DFT results

The reaction SiH3(NiPr2) → C6H16NSi* + H* (by C-H scission; SiH3(NiPr2) = (diisopropylamino)silane) on clean Mo(110) surface (1.12 nm² periodic slab, gas held at 10 Pa) was studied in transition-state theory on r2SCAN+rVV10 (remark: this method missed its lab check on sticking probabilities; with estimated vibrations), where its log10 of the prefactor of the reaction from the adsorbed state in s⁻¹ (250 °C) equals 12.9 and its log10 of the rate constant of the reaction from the adsorbed state in s⁻¹ (250 °C) equals 6.3. Within rev-vdW-DF2, SiBr2I2 adsorbed on the Si-terminated NbSi2(10-12) surface (remark: this method missed its lab check on binding energies) is found to have a harmonic free energy of adsorption at 10 Pa (200 °C) of 0.58 eV, a harmonic free energy of adsorption at 10 Pa (300 °C) of 0.85 eV and a harmonic free energy of adsorption at 10 Pa (400 °C) of 1.12 eV. Within RPBE//r2SCAN+rVV10, initially clean Al(110) after adsorption of 13.3 S atoms per nm² (surface unit cell of 0.90 nm²) (remark: a rebuilt layer, which a real surface needn't reach; r2SCAN+rVV10 missed its lab check on level shifts) is found to have a work function of 4.50 eV and a change in work function from the unmodified surface of 0.47 eV. Within transition-state theory on ωB97M-V//PBE0-D3(BJ), the gas-phase reaction TaO(OiPr)3 → TaO(OH)(OiPr)2 + propene (remark: not checked against measurements) is found to have a log10 of the high-pressure rate constant in s⁻¹ (200 °C) of -12.2, a log10 of the high-pressure rate constant in s⁻¹ (300 °C) of -7.5 and a log10 of the high-pressure rate constant in s⁻¹ (400 °C) of -4.1.